First-principles data

Calculations on a Si antisite on the C site complexed with a Si antisite on the C site (SiC–SiC) in 4H-SiC (4H polytype, charge 0, on the C site with 4 Si at 1.89 Å and the C site with 4 Si at 1.88 to 1.90 Å, atom: Si with 4 Si at 2.14 to 2.16 Å, part of the defect) with r2SCAN ΔSCF (remark: such values missed their lab check; the frozen core may make Si's shifts 10 to 20% too large) yield a ΔE_B(Si 2p) relative to the perfect-crystal Si site average of -3.06 eV, an initial-state contribution to the Si 2p core-level shift relative to the average over Si sites in the perfect crystal of -2.71 eV and a final-state contribution to the Si 2p core-level shift relative to the average over Si sites in the perfect crystal of -0.35 eV.